We ran r2SCAN+D3(BJ) on SnPtS4 (space group P-3m1) (at 0.5 GPa) and found that its calculated bandgap energy is 1.03 eV.

We ran SCAN on 1T-HfTe2 (space group P-3m1) and found that its calculated bandgap energy is 0.00 eV.

We ran AM05 on IrRu$_3$Sc$_2$ (space group R$\bar{3}$m) and found that its calculated bandgap energy is 0.00 eV.

When Ca$_2$SeTe (space group P$\bar{6}$m2) is calculated with PBE0, the calculated bandgap energy is 3.82 eV.

We ran HSE06 hybrid DFT on InAlAsSb (space group Pmm2) (+2.4% uniaxial strain along [010], other dimensions held) and found that its calculated bandgap energy is 0.52 eV.

When GaPd$_2$Y (space group P6$_3$/mmc) (at p = 9 GPa) is calculated with MN12-SX, the calculated bandgap energy is 0.00 eV.

When Ga$_2$CuAsSe$_2$ (space group I$\bar{4}$m2) is calculated with HISS, the calculated bandgap energy is 1.34 eV.

We ran DFT (PBEsol) on Pt$_3$HfSc$_2$ (space group Immm) and found that its calculated bandgap energy is 0.00 eV.

We ran r2SCAN meta-GGA on CoPtSe4 (space group P2/m) (-1.5% uniaxial strain along [010]) and found that its calculated bandgap energy is 0.00 eV.

We ran HSE06 hybrid DFT on GeSbTe3 (space group R3m) (-2.4% uniaxial strain along [1-100], other dimensions held) and found that its calculated bandgap energy is 0.00 eV.

We ran HSE06 hybrid DFT on MoYGe (space group P4/nmm) and found that its calculated bandgap energy is 0.00 eV.

We ran DD-RSH-CAM+SOC on BeBa$_2$N$_2$ (space group I4/mmm) (uniaxial ε_[100] = +1.5%, ε$_⊥$ = 0) and found that its calculated bandgap energy is 2.05 eV.

We ran DFT (PBEsol) on K2AcLaSe4 (space group P2/m) and found that its calculated bandgap energy is 2.25 eV.

We ran PBEsol0 on orthorhombic BaSi$_2$ (ε$_{biax}$ = -1.6% in the (010) plane) and found that its calculated bandgap energy is 1.88 eV. As measured, unstrained BaSi2 (orthorhombic BaSi2 type, Pnma) has a band gap of 1.3 eV (300 K, indirect).

We ran r2SCAN meta-GGA on In$_3$P$_2$Sb (space group Cm) and found that its calculated bandgap energy is 0.00 eV.

We ran HSE06+D3(BJ) on In$_3$BiSe$_6$ (space group Pm) and found that its calculated bandgap energy is 0.76 eV.